4H-CSi in P6_3mc, hexagonal, complex formed by a C-site vacancy and Cl substituting for C; r2SCAN meta-GGA (remark: Cl_C–v_C(+1) has rearranged away from the named sites; Cl_C–v_C(0) has rearranged away from the named sites); donor level (+/0) above Ev: 2.11 eV
FePSe in P21/c, (001) surface, ending in P over Se, from the bulk band edges; r2SCAN meta-GGA; EA: 5.04 eV